At the PBE0-D3(BJ) level, the gas-phase reaction Si(nPr)4 → SiH(nPr)3 + propene (remark: not checked against measurements) shows a Δ‡H at 298 K (one step) of 335.6 kJ mol⁻¹ and a ΔS^‡ for one step at 298 K, 1 bar of -3 J/(mol K).
According to CCSD(T)//ωB97X-D3(BJ), the dissociative (e,2e) ionization of gas-phase GeCl(OH)2 to OH⁺ and neutral GeCl(OH) (remark: not checked against measurements) has a reaction threshold energy from thermochemistry at 0 K of 15.03 eV.
At the r²SCAN+rVV10 with HSE06 band edges level, interstitial Mg in ZnTe [F-43m] (remark: a lower state may be missing; the guest may have taken a host atom's site) shows a lowest stable charge state q of 0.00 e.
According to transition-state theory on r²SCAN+rVV10, the reaction Si-O + H2 → Si-H + H-O of one molecule with one Si-O bond in Si36O75H6 model of amorphous SiO2 with a 1:6 OH-to-Si ratio (at one 1.64 Å bond picked for a low transition state, with the attacked Si bonded to 4 O, and the leaving O to 2 Si at an angle of 120° to the bond) (remark: not checked against measurements; the glass is a bond-switching model; no tunnelling or back reaction) has a log10 of the pre-exponential factor in s⁻¹ at 25 °C, including the zero-point contribution of 10.3, a decadic logarithm of the rate coefficient in s⁻¹ for a molecule in the site neighbouring the bond at 400 °C of -6.7, a log10 of the rate in s⁻¹, normalized per bond, at the equilibrium gas loading for 1 bar and 400 °C of -9.6, a log10 of the pre-exponential factor in s⁻¹ at 400 °C, including the zero-point contribution of 10.3, a decadic logarithm of the rate coefficient in s⁻¹ for a molecule in the site neighbouring the bond at 900 °C of 0.4 and a log10 of the rate in s⁻¹, normalized per bond, at the equilibrium gas loading for 1 bar and 900 °C of -2.6.
According to PBEsol (partly with r²SCAN force constants) + T-matrix and Boltzmann transport, interstitial F in wurtzite GaN [P63mc] (charge -1, no free-carrier scattering, 1e20 defects/cm³, averaged over directions) (remark: the same calculation in r2SCAN missed its lab check on dopants that give free carriers; the defect's scattering is probably a little low) has a phonon thermal conductivity degradation (T = 300 K) of 31 % and an extra thermal resistivity at T = 300 K of 2.0 m K/kW.
According to LAK on r²SCAN geometries, an O atom (bonded to 4 In; 3.71 Å from the defect) at an O vacancy (charge +2; the missing O was bonded to 4 In; nearest metals In at 2.2 Å, In at 2.4 Å, In at 2.4 Å, In at 2.7 Å and In at 4.0 Å) in glassy In2O3 (remark: such values missed their lab check; a learned potential made the glass) has a ¹⁷O quadrupolar coupling constant C_Q of -1.57 MHz.
According to rev-vdW-DF2//r²SCAN+rVV10, the reaction Br* + H* → HBr(g) (recombinative desorption) at two neighbouring atoms of a step's edge (Ge-Br and Ge-H) on otherwise H-covered Si(001)-2×1 with unrebonded SB steps (4.73 nm² cell) (remark: not checked against measurements; a state with two lone dangling bonds may have a lower, spin-polarized form) has a ΔE_r to the adsorbed product state, prior to desorption of 2.08 eV.
At the r²SCAN+rVV10 level, an m-HfO2 (-111) slab in vacuum (P21/c, 8 cation layers) (with 4 H2O taken up on each face per 44 Å² cell) (remark: not checked against measurements) shows a mean surface M–(μ_3-O) bond distance of 2.12 Å, an average Bader charge on surface O atoms bonded to 3 cations of -1.32 e, a mean surface M–(μ_4-O) bond distance of 2.17 Å, an average Bader charge on surface O atoms bonded to 4 cations of -1.35 e, an average M–OH bond length for surface OH coordinated to 1 cation of 2.15 Å and a mean net Bader charge of OH attached to 1 cation at the surface of -0.69 e.
At the RPBE-D3//r²SCAN+rVV10 level, RuCp2 adsorbed on hydroxylated anatase TiO2(001), with 4.7 terminal OH per nm² (coverage 0.78 per nm², intact) (remark: not checked against measurements; the real surface's reconstruction is left out) shows an adsorption energy, defined as E(adsorbate/surface) − E(surface) − E(free adsorbate) of -0.83 eV.
At the optB88-vdW//rev-vdW-DF2 level, Si-terminated NbSi2(10-12) with an adsorbed Br atom (remark: the same calculation in rev-vdW-DF2 missed its lab check on binding energies) shows a harmonic free energy of adsorption at 10 Pa and 200 °C of -2.22 eV, a harmonic free energy of adsorption at 10 Pa and 300 °C of -2.01 eV and a harmonic free energy of adsorption at 10 Pa and 400 °C of -1.80 eV.
At the r²SCAN+rVV10 level, In- and Nb-codoped o-HfO2 (Pca2₁), In at 12.5% and Nb at 12.5% of the cation sublattice (stress-free, one quasi-random Hf24In4Nb4O64 cell, uniform polarization reversal with oxygen crossing the cation planes, through Pbcm) (remark: not checked against measurements) shows an energy barrier to polarisation reversal, ΔE_b of 146.9 meV per formula unit, an energy offset of the reversed-polarization state from the starting state, without dopant migration of 2.7 meV per formula unit and a half of the polarisation reversal 2P_s along the c-axis of 68.1 μC cm⁻².
At the ωB97M-V//ωB97X-D3(BJ) level, the gas-phase ion-pair formation e⁻ + W(CO)3(N2) → W(CO)3⁻ + N2⁺ + e⁻ (remark: not checked against measurements) shows a reaction threshold energy from thermochemistry at 0 K of 15.23 eV.